monoclinic Rb2TeSe4 (space group C2/m, no. 12); r2SCAN+rVV10; calculated density 4.57 g/cm^3; signed distance to the hull of all other phases (positive above) -26 meV per atom; cohesion energy 2.89 eV atom⁻¹
Sc2Au2Sn (space group P4/mbm); r²SCAN; calculated density 9.83 g/cm^3; signed distance to the hull of all other phases (positive above) 50 meV per atom; cohesion energy 4.44 eV atom⁻¹; electronic density of states at the Fermi level N(EF) 0.34 per eV per atom
monoclinic Ta2N3 (space group P2_1/m, no. 11); OFR2; calculated density 13.49 g/cm^3; electronic density of states at the Fermi level N(EF) 0.26 per eV per atom
monoclinic Y24AgAl7O48 (space group Cm, no. 8); r²SCAN; calculated density 5.05 g/cm^3; signed distance to the hull of all other phases (positive above) 35 meV per atom; cohesion energy 6.91 eV atom⁻¹